First-principles data

process SnClBr2(g) + e⁻ → SnClBr(g) + Br⁺(g) + 2e⁻ / PBE0-D3(BJ)//ωB97X-D3(BJ) (remark: not checked against measurements) / thermochemical threshold E_th(0 K) 13.24 eV
gas-phase ion-pair formation e⁻ + TaEtCl2 → TaEtCl⁺ (rearranged) + Cl⁻ + e⁻ / CCSD(T)//ωB97X-D3(BJ) (remark: not checked against measurements; a ground state's spin is unsure) / thermochemical threshold E_th(0 K) 8.20 eV